{"formula": "trigonal Ga3Al5N7Sb", "sg": "No. 156", "xc": "r2SCAN meta-GGA", "density of electronic states g(E) within roughly 0.4 eV on either side of the Fermi level [states/eV per atom]": 0.070}
{"formula": "trigonal Hf4SnS4Se6", "sg": "No. 156", "case": "+3% [1-100] uniaxial strain", "xc": "r2SCAN+rVV10", "average lateral strain [%]": -0.608}